Computed values

Q: What does DFT (r2SCAN) give for the Mg_Al–H_i complex in theta-Al2O3 (lowest-energy configuration for each charge state) (remark: not checked against measurements)?
A: The relaxation volume in charge state 0 is 6.6 Å³, the slope of the defect formation energy versus biaxial strain in the (001) plane (tensile positive) for charge state 0 is -165 meV/% and the strain derivative of the defect formation energy under uniaxial tension along [100], charge state 0 is -64 meV/%.